Simulation summary

Q: What does r2SCAN give for rhombohedral CoPdCu$_3$Zn$_3$ [R3m, no. 160]?
A: The formation energy is -0.1 eV/atom.

Task: estimate the UppASD on a fit to orders in HSE06 result for orthorhombic TmFeO$_3$ [Pnma, no. 62].
Answer: Néel temperature that the spin dynamics takes 673 K, frequency of the highest magnons at 300 K 15.1 THz and width of the highest magnons' line at 300 K 1.3 THz

Q: What does r2SCAN give for InSi [Cmc21]?
A: The density is 4.96 g/cm³, the cohesive energy is 3.51 eV/atom and the states at Fermi level is 0.22 per eV per atom.

Task: estimate the r2SCAN result for orthorhombic Ti$_7$Mn$_8$ZnH$_2$ [Cmmm, no. 65].
Answer: shear modulus 40 GPa and Young's modulus 102 GPa

Task: estimate the r2SCAN result for VWNi2 [Cmmm].
Answer: density 11.80 g/cm³, energy above competing phases 138 meV/atom, cohesive energy 5.53 eV/atom and states at Fermi level 0.70 per eV per atom

Q: What does HSE06 give for monoclinic Th$_2$HfO$_6$ [P2/c, no. 13]?
A: The computed least direct gap is 6.44 eV.

Task: estimate the r2SCAN result for MnPd [P21/c].
Answer: bulk modulus 132 GPa

Task: estimate the r²SCAN+rVV10 result for rhombohedral CaCd$_{11}$Al$_{12}$As$_{12}$S$_{12}$ [R3m, no. 160].
Answer: density 4.32 g/cm³ and cohesive energy 3.59 eV/atom

Q: What does r²SCAN+rVV10 give for trigonal LuY$_5$Cu$_6$Ge$_6$ [P31m, no. 157]?
A: The volume is 19 Å³/atom.

Task: estimate the r²SCAN+rVV10 result for trigonal Cu$_2$Ni$_3$S$_4$ [P321, no. 150].
Answer: formation energy -0.4 eV/atom

Task: estimate the rev-vdW-DF2 result for cubic Pd$_3$Al$_2$S$_6$ [Im$\bar{3}$m, no. 229].
Answer: magnetic moment 0.0 μB/atom

Q: What does r2SCAN give for monoclinic Hf$_4$NiB [C2/m, no. 12]?
A: The volume is 17 Å³/atom.

Q: What does r²SCAN+U give for monoclinic La$_2$NiMnO$_6$ [P2$_1$/m, no. 11]?
A: The density is 6.91 g/cm³ and the energy above competing phases is 29 meV/atom.

Task: estimate the r2SCAN result for tetragonal CuGaSi$_2$N$_4$ [I$\bar{4}$, no. 82].
Answer: magnetic moment 0.0 μB/atom

Q: What does r²SCAN+rVV10 give for monoclinic ScCoNi$_3$As$_4$ [P2$_1$/m, no. 11]?
A: The density is 7.35 g/cm³, the energy above competing phases is 117 meV/atom, the cohesive energy is 4.49 eV/atom and the states at Fermi level is 0.46 per eV per atom.

Task: estimate the r²SCAN+rVV10 result for orthorhombic MgNiFeSnSe$_4$ [Pmma, no. 51].
Answer: density 5.48 g/cm³, energy above competing phases 82 meV/atom, cohesive energy 3.83 eV/atom and states at Fermi level 0.30 per eV per atom